First-principles data

B3O3N (P63/m) by r2SCAN meta-GGA -> volumetric mass density 3.28 g cm⁻³, signed distance to the hull of all other phases (positive above) 206 meV atom⁻¹, cohesive energy per atom 6.56 eV per atom
tetragonal TiIrO4 (I-4m2, No. 119) by r2SCAN meta-GGA -> average volume per atom 11.8 Å³/atom
orthorhombic KMo3Si2O9 (Ama2, No. 40) by r2SCAN meta-GGA (remark: the magnetic order is undecided) -> maximum on-site magnetic moment 1.01 μB, magnetisation μ_0M 0.00 T, energy of the lowest non-ferromagnetic order relative to the ferromagnetic state -364 meV per magnetic atom
BaMn2Ge4As3 (Amm2) by r2SCAN meta-GGA -> calculated band-gap energy 0.00 eV